Calculated properties

GaAlSb2 (R3m) by r²SCAN+rVV10 → mass density 4.90 g/cm3, formation energy ΔE$_{cp}$ relative to the most competing phases 3 meV atom⁻¹, E$_{coh}$ per atom 3.31 eV/atom
Y$_{3}$Te$_{2}$ (P$\bar{3}$m1) by r²SCAN+rVV10 → shear modulus 25 GPa, E-modulus 64 GPa
rocksalt hafnium(IV) carbide by DFT (r2SCAN) → formation energy per atom -1.09 eV/atom [experiment: formation enthalpy = -208 kJ/mol (fcc metal sublattice, 298 K)]
IrLaO$_{3}$ (Pnma) by DFT (r2SCAN) → bulk modulus K 202 GPa
V$_{4}$C (I4$_{1}$/amd), (101) surface plane by BEEF-vdW, on RPBE's structures → E$_{ads}$(H) from BEEF-vdW -1.15 eV
Rh$_{5}$NbTi$_{6}$ (Immm) by DFT (r2SCAN) → calculated band gap E$_{g}$ 0.00 eV
Hf$_{15}$LaN$_{8}$ (Imm2) by DFT (r2SCAN) → average volume per atom 15.9 A^3/atom
Ga$_{2}$TeSe$_{2}$ (I4$_{1}$md) by DFT (r2SCAN) → formation energy per atom -0.62 eV/atom